Simulation summary

optB88-vdW on rev-vdW-DF2 geometries gives an ordered monolayer of the phosphonic acid C7H9O3P (R-PO(OH)2 → RPO3H* + ½ H2, R = benzyl) on unmodified silver (111) (Γ = 4.63 molecules nm⁻², 2/cell) (remark: not checked against measurements) a reaction energy per molecule (from the uncoated surface and the gas, negative if favourable) of -1.82 eV.